PW6B95-D3(BJ)//ωB97X-D3(BJ) run on pre-reaction complex for the gas-phase abstraction reaction WOF4 + SiH3 → WOF3 + SiH3F, multiplicity = 2 (remark: not checked against measurements; strong spin-orbit coupling is left out) finished: enthalpy relative to the separated reactants at 298 K = -24.3 kJ mol⁻¹
PBE0-D3(BJ)//ωB97X-D3(BJ) run on PtH2(CO)2···BH2CH3 product complex formed by gas-phase ligand exchange between PtH(CH3)(CO)2 and BH3, 2S+1 = 1 (remark: not checked against measurements) finished: enthalpy relative to the separated reactants at 298 K = -121.7 kJ mol⁻¹
ωB97M-V//ωB97X-D3(BJ) run on reactant complex of the gas-phase reaction MoOCl4 + Si(OH)3(Si(OH)3) → MoO(Si(OH)3)Cl3 + SiCl(OH)3, singlet; second reactant: a molecular model of an oxygen vacancy, which is an Si-Si bond; surface modeled: silica (remark: not checked against measurements) finished: enthalpy relative to the separated reactants at 298 K = -74.6 kJ mol⁻¹
PBE0-D3(BJ)//ωB97X-D3(BJ) run on Nb(C2H5)(CH3)3Cl···Zn(C2H5)Cl product complex formed by gas-phase ligand exchange between Nb(CH3)3Cl2 and Zn(C2H5)2, 2S+1 = 1 (remark: not checked against measurements) finished: enthalpy relative to the separated reactants at 298 K = -27.9 kJ mol⁻¹
r²SCAN-D4//ωB97X-D3(BJ) run on intermediate of the gas-phase ligand exchange Ir(hfac)(CO)2 + Si2H6 → IrH(CO)2 + CF3C(O)CHC(CF3)OSiH2SiH3, singlet, whose only reacting bonds are the old Ir-O and the new Ir-H; hfac: hexafluoroacetylacetonate (remark: not checked against measurements) finished: enthalpy relative to the separated reactants at 298 K = -45.9 kJ mol⁻¹
PBE0-D3(BJ)//ωB97X-D3(BJ) run on product complex of the gas-phase ligand exchange Pt(CH3)3Cp + Al(CH3)3 → Pt(CH3)4 + Al(CH3)2Cp, 2S+1 = 1 (remark: not checked against measurements) finished: enthalpy relative to the separated reactants at 298 K = -32.4 kJ mol⁻¹
PW6B95-D3(BJ)//ωB97X-D3(BJ) run on reactant complex of the gas-phase abstraction Ti(CH3CH(CH3)O)4 + H → Ti(CH3CH(CH2)O)(CH3CH(CH3)O)3 + H2, multiplicity = 2 (remark: not checked against measurements) finished: enthalpy relative to the separated reactants at 298 K = -1.1 kJ mol⁻¹
ωB97M-V//ωB97X-D3(BJ) run on WH(CH3)5···AlH2(CH3) product complex formed by gas-phase ligand exchange between W(CH3)6 and AlH3, 2S+1 = 1 (remark: not checked against measurements) finished: enthalpy relative to the separated reactants at 298 K = -179.7 kJ mol⁻¹
PW6B95-D3(BJ)//ωB97X-D3(BJ) run on the product complex of the gas-phase protolysis MnCp2 + HCl → MnCpCl + CpH, sextet (remark: not checked against measurements; a ground state's spin is unsure) finished: enthalpy relative to the separated reactants at 298 K = -83.1 kJ mol⁻¹
r²SCAN-D4//ωB97X-D3(BJ) run on prereaction complex for gas-phase formation of W(OH)2F4 and HF from W(OH)F5 and H2O by protonolysis, 2S+1 = 1 (remark: not checked against measurements) finished: enthalpy relative to the separated reactants at 298 K = -48.3 kJ mol⁻¹
PBE0-D3(BJ)//ωB97X-D3(BJ) run on product complex of the gas-phase abstraction Al(CH3CH(CH3)O)(CH3)2 + O → Al(CH3C(CH3)O)(CH3)2 + OH, on the triplet surface (remark: not checked against measurements) finished: enthalpy relative to the separated reactants at 298 K = -270.1 kJ mol⁻¹
PBE0-D3(BJ)//ωB97X-D3(BJ) run on prereaction complex for gas-phase formation of PtF5I and HF from PtF6 and HI by protonolysis, on the triplet surface (remark: not checked against measurements; strong spin-orbit coupling is left out) finished: enthalpy relative to the separated reactants at 298 K = -102.1 kJ mol⁻¹
PBE0-D3(BJ)//ωB97X-D3(BJ) run on the reactant complex of the gas-phase protolysis ScBr3 + CH3CH(CH3)OH → Sc(CH3CH(CH3)O)Br2 + HBr, singlet (remark: not checked against measurements) finished: enthalpy relative to the separated reactants at 298 K = -151.7 kJ mol⁻¹
r²SCAN-D4//ωB97X-D3(BJ) run on an intermediate of the gas-phase ligand exchange ZrCl4 + Al(N(CH3)2)3 → Zr(N(CH3)2)Cl3 + Al(N(CH3)2)2Cl, singlet, with both the old and the new bonds (remark: not checked against measurements) finished: enthalpy relative to the separated reactants at 298 K = -172.2 kJ mol⁻¹
PW6B95-D3(BJ)//ωB97X-D3(BJ) run on intermediate species in the vapor-phase ligand exchange of VOCl3 with AlH(CH3)2 producing VH(O)Cl2 and Al(CH3)2Cl, singlet state, off-pathway, with both old and new bonds present (remark: not checked against measurements) finished: enthalpy relative to the separated reactants at 298 K = -106.0 kJ mol⁻¹
PBE0-D3(BJ)//ωB97X-D3(BJ) run on prereaction complex for gas-phase formation of Hf(CH3CH2O)Cl3 and HCl from HfCl4 and CH3CH2OH by protonolysis, 2S+1 = 1 (remark: not checked against measurements) finished: enthalpy relative to the separated reactants at 298 K = -80.4 kJ mol⁻¹